First-principles data

splitting of surface-bound Ti(CH3CH(CH3)OH)(NH2) into Ti(NH2) and CH3CH(CH3)OH adsorbates on the nitrogen/titanium-terminated (100) face of TiN by harmonic transition-state theory on RPBE//rev-vdW-DF2 (remark: only an estimate, as no saddle converged) -> log10 of the forward rate constant in s⁻¹ (200 °C) 6.4, log10 of the forward rate constant in s⁻¹ (300 °C) 7.5, log10 of the forward rate constant in s⁻¹ (400 °C) 8.2
H/Si0.5Ge0.5(100)-(2×1) at a coverage of one H on each dimer atom, etch step (*Ge)(*Si)SiF2 + HF(g) + H2O(g) → (*Ge)SiF3 + *SiH + H2O(g) (HF breaking the Si-Si back bond, with H2O as the proton's relay; once the site has reacted with 1 HF), Si site (starting bonds F 1.60, F 1.61, Si 2.35, Ge 2.39 Å) whose 2.35 Å bond is broken, cell area 1.22 nm² by r2SCAN+rVV10 (remark: one random arrangement of the alloy) -> change in the cell's outward dipole (at the transition state, from the surface before the step) 0.27 e Å, Hirshfeld charge of the reacting F atom (at the transition state) -0.20 e, Hirshfeld charge of the reacting O atom (at the transition state) -0.07 e, change in the cell's outward dipole (after the step, with any gaseous product gone, from the surface before the step) -0.07 e Å
a-InGaZnO (In:Ga:Zn = 10:1:1), In atom (bonded to 6 O; 3.62 Å from the defect) at interstitial H (charge +1; as a hydroxyl; nearest metals In at 2.7 Å, In at 2.7 Å, In at 2.7 Å, In at 3.2 Å and In at 3.2 Å) by r2SCAN (remark: such values missed their lab check, which had only other elements; a learned potential made the glass; the structure isn't a minimum in HSE06) -> quadrupole coupling C_Q of ¹¹⁵In -165 MHz, field-gradient asymmetry η 0.74
wurtzite GaN with Lu on 33.3% of the cation sites, (0001) film at -3% biaxial strain, one quasi-random Ga32Lu16N48 cell, uniform polarization reversal through the layered hexagonal structure by r2SCAN+rVV10 -> mean travel of the anions relative to the cations 1.361 Å, effective charge of an anion over its travel -2.89 e
MgO (space group Fm-3m), Os on Mg's site, charge -1, spin 1/2, about D4h symmetry, nucleus: O with 5 Mg at 1.90 to 2.07 Å and 1 Os at 2.43 Å, 2.43 Å from the atom with the most spin, mean of 2 alike by r2SCAN on HSE06 geometries (remark: in a test radical the isotropic part was over 25% off the all-electron value) -> isotropic ¹⁷O hyperfine coupling a -158 MHz, axial ¹⁷O hyperfine coupling b (A∥ = a + 2b) -16.9 MHz
O interstitial near the m-ZrO2(001)/a-SiO2 interface, on the a-SiO2 side, 4.1 Å from interface 1, bonds to Si: 2 at charge 0, 2 at charge -2 by r2SCAN (remark: one site in one model; a metastable level in HSE06; the defect moves or rebonds away from this site; the same calculation in HSE06 missed its lab check) -> transition level above valence band of monoclinic ZrO2 (0/-1) 2.66 eV
bare rutile-type TiO2(110), recoil ejection of Ti from the surface, Ti atom 1.44 Å below the topmost atom, with 5 Ti-O bonds to the surface, 27.24 eV recoil along the outward surface normal, 1.15 nm² cell, 0 K, single trajectory by r2SCAN molecular dynamics -> gain in potential energy (at 47.13 fs) 17.72 eV, gain in potential energy (at 57.1 fs) 19.74 eV, gain in potential energy (at 70.62 fs) 20.53 eV, gain in potential energy (at 85.46 fs) 21.78 eV
monoclinic zirconia (space group P21/c), Sc_Zr-Si_Zr associate, charge -1, C1 symmetry, local vibrational mode: the 2nd highest of 3 by r2SCAN (remark: its lab check passed, but had no case like this) -> isotope shift of the harmonic wavenumber (³⁰Si in place of ²⁸Si at the defect's Si) -3.2 cm-1